PBEsol run on LiNbO3 (space group R3c), 180° domain boundary on (11-20), the Y wall, at -3% biaxial strain across the polar axis finished: wall thickness 2ξ for a tanh profile = 2.5 Å